Crystal  Symmetry  Functional  Result
Y2CrPt3Ge4  #115  r²SCAN  mean Bader charge (Y) 1.81 e; mean Bader charge (Cr) 0.72 e; mean Bader charge (Pt) -1.41 e; mean Bader charge (Ge) -0.03 e
Ca3PdZn3  C2/m  r²SCAN  mean Bader charge (Ca) 1.33 e; mean Bader charge (Pd) -1.30 e; mean Bader charge (Zn) -0.90 e
La4Rh4O11  Pm  r²SCAN  mean Bader charge (La) 2.11 e; mean Bader charge (Rh) 1.08 e; mean Bader charge (O) -1.16 e
Cu2TiIn  #194  r²SCAN  mean Bader charge (Cu) -0.68 e; mean Bader charge (Ti) 1.36 e; mean Bader charge (In) 0.00 e